First-principles data

We ran DFT-r2SCAN on Ag (Fm-3m) (under uniaxial tension along [211], all other stress components relaxed) (remark: past the first instability in r2SCAN) and found that its minimum eigenvalue of the acoustic tensor at 10% tensile strain is -3.2 GPa and its minimum eigenvalue of the acoustic tensor at 15% tensile strain is -8.9 GPa.

We ran DFT-r2SCAN on InAs (F-43m) (in compression along [111], other stresses relaxed) and found that its minimum Christoffel stiffness over all directions and polarizations (12% strain in compression) is 12.6 GPa and its minimum Christoffel stiffness over all directions and polarizations (18% strain in compression) is 7.6 GPa.

When CoSi2 (Fm-3m) (fluorite-type structure, in shear on (110) along [001], other stresses relaxed) is calculated with DFT-r2SCAN (remark: the structure may change to another form before the highest stress; past the first instability in r2SCAN), the ρv² of the slowest elastic wave under 14.9% shear strain is -1.4 GPa, the ρv² of the slowest elastic wave under 17.5% shear strain is 2.4 GPa and the ρv² of the slowest elastic wave under 35% shear strain is -33.2 GPa.

We ran DFT-r2SCAN on SiO₂ (P4₂/mnm) (rutile type, tensile loading in the [110] direction, transverse and shear stresses relaxed) (remark: past the first instability in r2SCAN) and found that its minimum eigenvalue of the acoustic tensor at 5% tensile strain is 106.1 GPa, its minimum eigenvalue of the acoustic tensor at 7.5% tensile strain is 97.0 GPa and its minimum eigenvalue of the acoustic tensor at 12.5% tensile strain is 58.1 GPa.

We ran DFT-r2SCAN on Ge (P6₃/mmc) (hexagonal-diamond structure, in tension along [0001], other stresses relaxed) and found that its minimum eigenvalue of the acoustic tensor at 15% tensile strain is 14.2 GPa.

When SiC (F-43m) (under hydrostatic tension) is calculated with DFT-r2SCAN, the stiffness of the softest long-wavelength acoustic mode at 12% mean linear strain is 91.4 GPa.